L10 NiPd (P4/mmm) / LDA (remark: doubtful: it includes the strain energy of another functional's geometry) / enthalpy of mixing ΔH<sub>mix</sub> with respect to pure Fm-3m nickel and Fm-3m palladium 45.22 meV atom⁻¹